Simulation summary

compound & theory & remark & result \\
\hline
amorphous Ge0.44Si0.14Te0.24Se0.18 & r2SCAN with HSE06's shift & a learned potential made the glass; this method failed a lab check: Tauc gap, between like materials & calculated Tauc gap 0.653 eV \\
amorphous Si67La20Al13 oxide & r2SCAN & a learned potential made the glass & static relative permittivity 7.16 \\
amorphous Zn0.35Ge0.27In0.26Si0.12O1.52 & r2SCAN+rVV10 & a learned potential made the glass & mass density ρm 5.171 g/cm³; elastic modulus 88.4 GPa; avg. CN of cations 4.67; average bond length d_avg 1.958 Å; formation energy per atom -1.89 eV per atom \\
amorphous Al41Hf36Zr23 oxynitride with 40% N & r2SCAN with HSE06's shift & a learned potential made the glass & calculated Tauc gap 3.59 eV; refractive index at a wavelength of 633 nm 2.229 \\
amorphous hafnium zirconium oxynitride (Zr/(Hf+Zr) = 0.09, N/(N+O) = 0.07) & r2SCAN & a learned potential made the glass & static relative permittivity 20.6 \\
amorphous Ge0.59Bi0.3Ti0.11O1.85 & r2SCAN with HSE06's shift & a learned potential made the glass & calculated Tauc gap 4.20 eV; refractive index at a wavelength of 633 nm 1.994 \\
amorphous In0.17Ge0.15Se0.68 & r2SCAN & a learned potential made the glass & static relative permittivity 12.5 \\
amorphous Al0.63La0.16Si0.14Hf0.07O1.605 & r2SCAN & a learned potential made the glass & static relative permittivity 11.8 \\